DFT results

DFT (PBE) run on Al5 Bi1 Sb4 (R3m) finished: formation energy = -0.11 eV/atom
PET-OMAD-S (machine-learned potential) run on Hg6 Se7 Sn2 Te1 (Pm) finished: formation energy = -0.21 eV/atom
DFT-LDA run on Ag3 Co3 Fe2 (P4mm) (remark: doubtful: it includes the strain energy of another functional's geometry) finished: formation energy = 0.28 eV/atom
PET-OMat-S (machine-learned potential) run on Ag2 Cu1 Sn1 (P3m1) finished: formation energy = 0.14 eV/atom
r2SCAN meta-GGA run on Al3 Pd4 Si1 (R3) finished: formation energy = -0.83 eV/atom
DFT-LDA run on ZrO2 (P42/nmc) (remark: doubtful: it includes the strain energy of another functional's geometry) finished: formation energy = -3.79 eV/atom [experiment: ZrO2 (phase not stated): formation enthalpy = -1100.6 kJ/mol (298 K)]
MACE-MPA-0 (machine-learned potential) run on Se5 Sn1 Zn4 (R3̄m) finished: formation energy = -0.41 eV/atom
DFT (PBE) run on ordered InAs₀.₅Sb₀.₅ (P4̄m2) finished: formation energy = 0.04 eV/atom
DFT-LDA run on WCrO4 (Immm) (remark: doubtful: it includes the strain energy of another functional's geometry) finished: formation energy = -2.42 eV/atom
SevenNet-l3i5 (machine-learned potential) run on ordered Co₂Sb₀.₇₅As₀.₂₅ (P4mm) finished: formation energy = -0.03 eV/atom
PET-OMat-S (machine-learned potential) run on ordered PdGe₀.₅Si₀.₅ (Pmn2₁) finished: formation energy = -0.48 eV/atom
MACE-MPA-0 (machine-learned potential) run on Ge2 Mo1 Ru1 Si2 (Amm2) finished: formation energy = -0.22 eV/atom
LAK run on Nb1 S8 Ti1 V2 (Cmm2) (remark: doubtful: it includes the strain energy of another functional's geometry) finished: formation energy = -0.98 eV/atom
r2SCAN+rVV10 run on Al4Se3Te3 (P2/m) (remark: doubtful: it includes the strain energy of another functional's geometry) finished: formation energy = -0.62 eV/atom
vdW-DF2 run on silver sulfoiodide (Ag₃SI) (R3) finished: formation energy = -0.35 eV/atom
DFT-LDA run on ordered Hf₀.₅Zr₀.₅O₂ (P4̄m2) finished: formation energy = -3.82 eV/atom
SevenNet-0 (machine-learned potential) run on Ge4 Pb1 Si3 (Amm2) finished: formation energy = 0.13 eV/atom
PET-OMat-S (machine-learned potential) run on AuScSSe (Pmm2) (remark: doubtful: it includes the strain energy of another functional's geometry) finished: formation energy = -0.94 eV/atom
r2SCAN meta-GGA run on tetragonal lead(II) titanate (P4mm) finished: formation energy = -2.59 eV/atom [experiment: formation enthalpy = -286.5 kcal/mol (distorted CaTiO3 type, 298 K)]
r2SCAN meta-GGA run on Sn2ZrTiO6 (Pmm2) (remark: doubtful: it includes the strain energy of another functional's geometry) finished: formation energy = -2.57 eV/atom
SevenNet-l3i5+D3(BJ) (machine-learned potential) run on Ge2S3Se (P3m1) finished: formation energy = -0.31 eV/atom
SevenNet-0 (machine-learned potential) run on Au1 K1 O6 Se1 (P312) finished: formation energy = -0.56 eV/atom
DFT (PBEsol) run on chromium orthoniobate (CrNbO₄) (Cmmm) finished: formation energy = -2.43 eV/atom
r2SCAN meta-GGA run on WC-type niobium(III) nitride (remark: doubtful: it includes the strain energy of another functional's geometry) finished: formation energy = -1.35 eV/atom [experiment: NbN (phase not stated): formation enthalpy = -56.2 kcal/mol (298 K)]